Computed values

monoclinic NaP4N7 [C2/c]; r2SCAN; shear modulus 83.8 GPa; Young's modulus 203 GPa; Poisson ratio 0.21; density 3.08 g/cm³; hydrostatic bulk modulus 113 GPa; universal anisotropy index 0.58
cubic La4CuIn12 [Im-3m]; r2SCAN; shear modulus 31.6 GPa; Young's modulus 80.3 GPa; Poisson ratio 0.27; density 7.51 g/cm³; hydrostatic bulk modulus 58.9 GPa; universal anisotropy index 0.01
Pt4Ag [R-3m]; r2SCAN; shear modulus 54.6 GPa; Young's modulus 152 GPa; Poisson ratio 0.39; density 18.9 g/cm³; hydrostatic bulk modulus 228 GPa; universal anisotropy index 1.7
rhombohedral Mg2PdAl3 [R-3m]; r2SCAN; shear modulus 49.6 GPa; Young's modulus 126 GPa; Poisson ratio 0.27; density 3.81 g/cm³; hydrostatic bulk modulus 89.2 GPa; universal anisotropy index 0.61
hexagonal TiMn6Si6 [P6/mmm]; r2SCAN; shear modulus 131 GPa; Young's modulus 313 GPa; Poisson ratio 0.20; density 5.51 g/cm³; hydrostatic bulk modulus 172 GPa; universal anisotropy index 0.08
monoclinic Tb2OS2 [P21/c]; r2SCAN; shear modulus 46.8 GPa; Young's modulus 121 GPa; Poisson ratio 0.29; density 6.77 g/cm³; hydrostatic bulk modulus 97.2 GPa; universal anisotropy index 0.23
MgZr2Al3 [R-3m]; r2SCAN; shear modulus 90.7 GPa; Young's modulus 212 GPa; Poisson ratio 0.17; density 4.30 g/cm³; hydrostatic bulk modulus 106 GPa; universal anisotropy index 0.01
monoclinic Y2CuSi2 [C2/m]; r2SCAN; shear modulus 67.2 GPa; Young's modulus 164 GPa; Poisson ratio 0.22; density 5.10 g/cm³; hydrostatic bulk modulus 97.2 GPa; universal anisotropy index 0.19